Calculated properties

compound & space group & case & theory & remark & result & lab value \\
\hline
monoclinic Mo2ReS5Te & Cm, No. 8 & - & LDA & - & density of states within about 0.4 eV of the Fermi energy 0.362 states/eV per atom & - \\
cubic La$_{3}$Al & Pm-3m, cubic & - & AM05 & - & density of states within about 0.2 eV of the Fermi energy 1.276 states/eV per atom & - \\
chalcopyrite magnesium germanium diphosphide & - & - & r2SCAN & - & mass per unit volume 2.991 g/cm3; mean distance to the closest neighbouring atom 2.384 angstrom; unit-cell edge length a 5.765 angstrom; cell length c 10.62 angstrom; average of the 4 shortest interatomic distances from the P site 2.436 angstrom & MgGeP2 (sphalerite, F-43m): density = 2.92 g/cm³ (298 K, X-ray) \\
monoclinic In$_{2}$SSe$_{2}$ & Cc, monoclinic & - & r2SCAN & - & calculated minimum direct band gap 1.400 eV & - \\
indium monophosphide & - & -0.75% biaxial strain parallel to (110) & r2SCAN & - & lowest zone-centre optic mode frequency (negative when imaginary) 298.2 1/cm; Tr(κ$_{L}$)/3 at 300 K 76.70 W/mK; mean phonon thermal conductivity κ$_{ph}$ at 300 K, excluding phonon-isotope scattering 77.54 W/mK & unstrained InP (zincblende, F-43m): thermal conductivity = 70 W/(m K) (298 K) \\
hexagonal HfPtGa & P-6m2, hexagonal & - & PBEsol+SOC & - & lowest zone-centre optic mode frequency (negative when imaginary) 93.93 1/cm & - \\
orthorhombic BiMoN$_{3}$ & Cmcm, orthorhombic & - & r²SCAN+SOC & - & electron effective mass m* 0.37 m₀ & - \\
monoclinic Ca$_{3}$Hf$_{2}$ZrN$_{6}$ & C2/m, monoclinic & - & HSE06 & - & mass per unit volume 6.916 g/cm3; mean distance to the closest neighbouring atom 2.297 angstrom; unit-cell edge length a 5.691 angstrom; lattice parameter b 9.857 angstrom; cell length c 5.899 angstrom; conventional-cell β 108.8 deg & - \\
monoclinic H$_{2}$HgF$_{4}$ & C2/m, monoclinic & pressure: 3 GPa & HSE06+D3 & - & unit-cell edge length a 9.554 angstrom; mass per unit volume 6.213 g/cm3 & - \\
rhombohedral KLaTe$_{2}$ & R3m, rhombohedral & - & PBEsol & without LO-TO splitting & highest phonon wavenumber at q = 0 (without LO–TO splitting) 151 1/cm & - \\
SnPbGe2 & P3m1 & - & PBEsol & - & enthalpy of formation 0.17 eV per atom & - \\
hexagonal K$_{2}$Zn$_{2}$AsSb & P-6m2, hexagonal & - & GAM & - & average volume per atom 31.8 Å³/atom & - \\